Calculated properties

When orthorhombic BiSbF$_6$ [Pmn2$_1$, orthorhombic] is calculated with rev-vdW-DF2, the density ρ is 6.36 g/cm³ and the formation energy with respect to competing phases is 20 meV atom⁻¹.